Sc2SnSb (Cmcm) by HSE06 → calculated band gap 0.00 eV
Ga4SiC4 (P63mc) by HSE06 → calculated band gap 1.69 eV